{"compound": "NiAs2 (nickel arsenide)", "space_group": "Fm-3m, cubic", "system": "(1 1 1) facet, 6.7 Å thick layer", "method": "DFT-PBEsol", "mean nearest-neighbour distance [Å]": 2.460, "extent of the slab's atomic coordinates along the surface normal [Å]": 4.702, "shortest interatomic contact [Å]": 2.446}
{"compound": "KMo2AgC2", "space_group": "P-6m2", "system": "(11-20) surface, 7.8 Å film", "method": "DFT-PBEsol", "mean nearest-neighbour distance [Å]": 2.223, "extent of the slab's atomic coordinates along the surface normal [Å]": 7.869, "shortest interatomic contact [Å]": 1.863}
{"compound": "TiNbGe2Si2", "space_group": "C2", "system": "(100) surface, 6.4 Å film", "method": "DFT-PBEsol", "mean nearest-neighbour distance [Å]": 2.571, "extent of the slab's atomic coordinates along the surface normal [Å]": 4.622, "shortest interatomic contact [Å]": 2.504}
{"compound": "V(3 1 1)", "space_group": "Im-3m, cubic", "system": "4.1 Å thick layer", "method": "DFT-PBE", "mean nearest-neighbour distance [Å]": 2.244, "extent of the slab's atomic coordinates along the surface normal [Å]": 3.092, "shortest interatomic contact [Å]": 2.206}
{"compound": "PbSiGe2", "space_group": "P3m1", "system": "(11-20) surface, 4.2 Å film", "method": "DFT-PBE", "mean nearest-neighbour distance [Å]": 2.521, "extent of the slab's atomic coordinates along the surface normal [Å]": 3.156, "shortest interatomic contact [Å]": 2.379}
{"compound": "CoAuIn4", "space_group": "R-3m", "system": "(11-20) surface, 4.5 Å film", "method": "DFT-PBE", "mean nearest-neighbour distance [Å]": 2.657, "extent of the slab's atomic coordinates along the surface normal [Å]": 2.456, "shortest interatomic contact [Å]": 2.577}
{"compound": "PbSnSeTe(11-20)", "space_group": "R3m, rhombohedral", "system": "4.4 Å thick layer", "method": "DFT-PBEsol", "mean nearest-neighbour distance [Å]": 2.809, "extent of the slab's atomic coordinates along the surface normal [Å]": 2.209, "shortest interatomic contact [Å]": 2.729}
{"compound": "PtNiGeSi", "space_group": "P21/m", "system": "(010) surface, 5.3 Å film", "method": "DFT-PBE", "mean nearest-neighbour distance [Å]": 2.328, "extent of the slab's atomic coordinates along the surface normal [Å]": 3.627, "shortest interatomic contact [Å]": 2.255}
{"compound": "LiVF4 (lithium vanadium fluoride)", "space_group": "I41/a, tetragonal", "system": "(1 1 0) facet, 3.4 Å thick layer", "method": "DFT-PBEsol", "mean nearest-neighbour distance [Å]": 1.860, "extent of the slab's atomic coordinates along the surface normal [Å]": 2.276, "shortest interatomic contact [Å]": 1.793}
{"compound": "Cu-Al compound Cu2Al3", "space_group": "C2/m, monoclinic", "system": "(0 1 0) facet, 13.1 Å thick layer", "method": "DFT-PBEsol", "mean nearest-neighbour distance [Å]": 2.516, "extent of the slab's atomic coordinates along the surface normal [Å]": 12.20, "shortest interatomic contact [Å]": 2.460}
{"compound": "TiTaSi2 (titanium tantalum silicide)", "space_group": "Immm, orthorhombic", "system": "(1 0 0) facet, 3.6 Å thick layer", "method": "DFT-PBE", "mean nearest-neighbour distance [Å]": 2.553, "extent of the slab's atomic coordinates along the surface normal [Å]": 1.941, "shortest interatomic contact [Å]": 2.544}
{"compound": "Heusler MnCo2Si(1 1 0)", "system": "7.9 Å thick layer", "method": "DFT-PBEsol", "mean nearest-neighbour distance [Å]": 2.357, "extent of the slab's atomic coordinates along the surface normal [Å]": 6.127, "shortest interatomic contact [Å]": 2.296}
{"compound": "AlYO3 (aluminum yttrium oxide)", "space_group": "P3m1, trigonal", "system": "(11-20) facet, 9.9 Å thick layer", "method": "DFT (LDA)", "mean nearest-neighbour distance [Å]": 1.849, "extent of the slab's atomic coordinates along the surface normal [Å]": 9.335, "shortest interatomic contact [Å]": 1.703}
{"compound": "TaVC2 (tantalum vanadium carbide)", "space_group": "P4/mmm, tetragonal", "system": "(1 1 0) facet, 4.3 Å thick layer", "method": "DFT-PBEsol", "mean nearest-neighbour distance [Å]": 2.058, "extent of the slab's atomic coordinates along the surface normal [Å]": 2.182, "shortest interatomic contact [Å]": 2.013}
{"compound": "Mg2CdHg2S5 (magnesium cadmium mercury sulfide)", "space_group": "I-4m2, tetragonal", "system": "(1 0 0) facet, 4.1 Å thick layer", "method": "DFT (LDA)", "mean nearest-neighbour distance [Å]": 2.394, "shortest interatomic contact [Å]": 2.340}
{"compound": "MoCoNiCu", "space_group": "I-4m2", "system": "(100) surface, 3.6 Å film", "method": "DFT-PBE", "mean nearest-neighbour distance [Å]": 2.369, "extent of the slab's atomic coordinates along the surface normal [Å]": 3.084, "shortest interatomic contact [Å]": 2.313}
{"compound": "Mn-Sn compound Mn3Sn", "space_group": "P63/mmc, hexagonal", "system": "(0001) facet, 6.4 Å thick layer", "method": "DFT-PBEsol", "mean nearest-neighbour distance [Å]": 2.530, "extent of the slab's atomic coordinates along the surface normal [Å]": 4.738, "shortest interatomic contact [Å]": 2.481}
{"compound": "InAl2As3", "space_group": "I-4m2", "system": "(100) surface, 4.1 Å film", "method": "DFT (LDA)", "mean nearest-neighbour distance [Å]": 2.421, "extent of the slab's atomic coordinates along the surface normal [Å]": 2.785, "shortest interatomic contact [Å]": 2.377}
{"compound": "LaMnSi2", "space_group": "Cmcm", "system": "(001) surface, 10.0 Å film", "method": "DFT-PBEsol", "mean nearest-neighbour distance [Å]": 2.519, "extent of the slab's atomic coordinates along the surface normal [Å]": 8.221, "shortest interatomic contact [Å]": 2.307}
{"compound": "GaAlNP(11-20)", "space_group": "P3m1, trigonal", "system": "5.3 Å thick layer", "method": "DFT-PBEsol", "mean nearest-neighbour distance [Å]": 1.975, "extent of the slab's atomic coordinates along the surface normal [Å]": 4.316, "shortest interatomic contact [Å]": 1.803}
{"compound": "GeSc2SeTe3(0 1 0)", "space_group": "Imm2, orthorhombic", "system": "8.6 Å thick layer", "method": "DFT (LDA)", "mean nearest-neighbour distance [Å]": 2.670, "extent of the slab's atomic coordinates along the surface normal [Å]": 6.123, "shortest interatomic contact [Å]": 2.535}
{"compound": "CrBr3", "system": "sheet", "method": "DFT-PBEsol", "mean nearest-neighbour distance [Å]": 2.478, "z_max − z_min of the atomic positions [Å]": 2.839, "cell length a [Å]": 6.287, "mean Br–neighbor distance (2 nearest neighbors) [Å]": 2.478}
{"compound": "RhIrO4 (rhodium iridium oxide)", "space_group": "Cmmm, orthorhombic", "system": "(1 0 0) facet, 6.4 Å thick layer", "method": "DFT-PBE", "mean nearest-neighbour distance [Å]": 1.962, "extent of the slab's atomic coordinates along the surface normal [Å]": 5.728, "shortest interatomic contact [Å]": 1.919}
{"compound": "Bi2Te3-type In2Te3", "space_group": "R-3m", "system": "sheet, 3 layers", "method": "PBE+D3(BJ)", "mean nearest-neighbour distance [Å]": 2.942, "z_max − z_min of the atomic positions [Å]": 25.71, "average spacing between adjacent layers [Å]": 9.405}
{"compound": "LaSi2TaO8(1 0 0)", "space_group": "I-4m2, tetragonal", "system": "3.4 Å thick layer", "method": "DFT-PBEsol", "mean nearest-neighbour distance [Å]": 1.725, "extent of the slab's atomic coordinates along the surface normal [Å]": 2.593, "shortest interatomic contact [Å]": 1.607}
{"compound": "SrSnP (strontium tin phosphide)", "system": "(001) slab, thickness t ≈ 9 Å (ordered-cell indices), Pb substitution at the outermost Sn sites", "method": "DFT-PBEsol", "mean nearest-neighbour distance [Å]": 2.686, "z_max − z_min of the atomic positions [Å]": 8.094, "nearest-neighbour separation between a substitutional atom and the host film [Å]": 2.523}
{"compound": "SnS2", "space_group": "I-42d", "system": "(110) surface, 6.5 Å film", "method": "DFT-PBE", "mean nearest-neighbour distance [Å]": 2.340, "extent of the slab's atomic coordinates along the surface normal [Å]": 6.400, "shortest interatomic contact [Å]": 2.231}
{"compound": "B-type Y2O3(1 0 0)", "system": "18.2 Å thick layer", "method": "DFT-PBEsol", "mean nearest-neighbour distance [Å]": 2.213, "extent of the slab's atomic coordinates along the surface normal [Å]": 17.05, "shortest interatomic contact [Å]": 2.159}
{"compound": "NaCl-type NaBr(1 1 0)", "system": "12.5 Å thick layer", "method": "DFT-PBEsol", "mean nearest-neighbour distance [Å]": 2.895, "extent of the slab's atomic coordinates along the surface normal [Å]": 10.60, "shortest interatomic contact [Å]": 2.845}
{"compound": "ordered Sn1.5Ge1.5H", "system": "two-dimensional structure, outermost H replaced by F", "method": "DFT-PBEsol", "mean nearest-neighbour distance [Å]": 2.203, "z_max − z_min of the atomic positions [Å]": 12.97, "nearest-neighbour separation between a substitutional atom and the host film [Å]": 1.766}
{"compound": "BN", "space_group": "Fmm2, orthorhombic", "system": "two-dimensional structure, 5-layer slab", "method": "rev-vdW-DF2", "mean nearest-neighbour distance [Å]": 1.449, "z_max − z_min of the atomic positions [Å]": 13.23, "average spacing between adjacent layers [Å]": 3.308}
{"compound": "ordered SnS1.5Se0.5", "space_group": "C2/m, monoclinic", "system": "two-dimensional structure, 2-layer slab", "method": "r²SCAN+D3(BJ)", "mean nearest-neighbour distance [Å]": 2.584, "z_max − z_min of the atomic positions [Å]": 9.367, "average spacing between adjacent layers [Å]": 6.066}